First-principles data

Task: estimate the DFT-HSE06 result for zinc-blende GaSb (shear strain of +3.6% between the [001] and [110] directions).
Answer: computed smallest direct gap 0.648 eV, energy relative to the unstrained cell 5.337 meV/atom and shear stress 1.658 GPa
When unstrained GaSb (zinc-blende, F-43m) is measured, the band gap is 0.68 eV (direct).

Task: estimate the DFT (LDA) result for AsBi2P5S12 in Pm (remark: doubtful: it includes the strain energy of another functional's geometry).
Answer: energy of mixing from BiAs3S6 and BiP3S6 in the P21/m structure 2.107 meV/atom